{"compound": "Mo(110) (clean surface)", "system": "surface Mo atom (bonded to 10 Mo, and to W and Cl of the adsorbate; level with the adsorbate-free surface's top heavy atom; one of 3 alike) beside the adsorbed product of the step WCl4* → WCl3* + Cl* (earlier: WCl5 dissociates at its bond to Cl), surface concentration Γ = 0.89 nm⁻²", "method": "r2SCAN+rVV10", "remark": "the product may have lower forms", "shortest bond length Mo-Mo [Å]": 2.67, "longest bond length Mo-Mo [Å]": 3.20, "bond length Mo-W (to the adsorbate) [Å]": 2.50, "bond length Mo-Cl (to the adsorbate) [Å]": 2.75}